compound & system & functional & remark & axial ⁹¹Zr hyperfine coupling b (A∥ = a + 2b) [MHz] \\
\hline
baddeleyite-type HfO2 & Lu_Hf–Zr_Hf pair, charge +1, spin 1, about C1 symmetry, nucleus: Zr with 7 O at 2.07 to 2.18 Å, part of the defect, 3.69 Å from the atom with the most spin & r²SCAN on HSE06 geometries & the isotropic part lacks core polarization; in a test radical the isotropic part was over 25% off the all-electron value & -0.33 \\